DFT results

r2SCAN+SOC run on NiAs-type IrSb, Cu replacing Ir (Cu(Ir)), 1 in 24 (remark: doubtful: it includes the strain energy of another functional's geometry) finished: substitution energy = 0.1 eV
r2SCAN run on kesterite-type ZnAg₂GeSe₄, Sn replacing Ge (Sn(Ge)), 1 in 5 finished: substitution energy = -0.3 eV
r2SCAN+rVV10 run on Sr-Au-Ag compound Sr₃Au₉Ag₂ (space group C2/m), Ga replacing Au (Ga(Au)) (8-fold site), 1 in 18 (remark: doubtful: it includes the strain energy of another functional's geometry) finished: substitution energy = -0.1 eV
HSE06 run on calcium titanium oxide CaTi₂O₄ (space group Cmcm), Mo replacing Ti (Mo(Ti)), 1 in 12 (remark: doubtful: the cell isn't fully relaxed) finished: substitution energy = 1.3 eV